Calculated properties

HSE06 gives ZrSi7 in Fm-3m (at the lattice parameters of ZrAl7) (remark: doubtful) a DOS near EF (about ±0.2 eV) of 0.405 states/eV per atom. LDA predicts that Ag2ZnSiSe2S2 in Pc has an electron band mass of 0.13 m₀. LDA predicts that ScSi in Pnma has a DOS near EF (about ±0.2 eV) of 0.492 states/eV per atom. r2SCAN gives Sc2AuGa3 in P3m1 a ρ of 7.508 g/cc, an average nearest-neighbor distance ⟨dNN⟩ of 2.661 Å, a lattice constant a of 4.324 Å, a c-axis lattice parameter of 6.775 Å and an average nearest-neighbor distance at the 10-coordinate Au site of 2.839 Å. PBEsol predicts that Zr4CO3 in P2/m has a B0 of 223 GPa. PBEsol predicts that InPb in Fddd (remark: doubtful: the k-mesh, or the interpolation on it, may be too coarse) has a lattice constant a of 6.932 Å, a b lattice parameter of 6.922 Å and a c-axis lattice parameter of 9.345 Å. rVV10 predicts that BeHg3S4 in I-42m has a B0 of 61 GPa. optB88-vdW predicts that HfZrN2Se in C2/m (remark: doubtful: it includes the strain energy of another functional's geometry) has a formation energy per atom of -1.83 eV/atom. r2SCAN predicts that Pb6CdSe7 in I4/mmm has an average volume per atom of 28.7 A^3/atom. HSE06 predicts that 4H-ZnS (at a pressure of 2.5 GPa) has a theoretical smallest direct gap of 3.485 eV. As measured, ZnS (4H, P63mc) at ambient pressure has a band gap of 3.85 eV. HSE06 predicts that Tl2TaSI5 in I4mm has a theoretical band gap Eg of 1.76 eV. LDA predicts that Ga2Al4P3Sb3 in P-4m2 has an average volume per atom of 23.8 A^3/atom. r2SCAN predicts that Ge2BiSbSe5 in Cm (remark: without LO-TO splitting) has a highest-frequency Γ mode without LO–TO splitting of 207 1/cm. HSE06 predicts that CaSbNO2 in Ima2 (at the lattice parameters of SrSbNO2) has a theoretical smallest direct gap of 1.796 eV. r2SCAN gives Ti6Mo2CuNi3 in I4mm (remark: doubtful: the cell and its end members may not have kept one structure) a mixing energy relative to Ti3MoCu2 and Ti3MoNi2 in the P4/mmm structure of 2.813 meV per atom. LDA predicts that PbCd3Se4 in I-42m has an electron band mass of 0.57 m₀.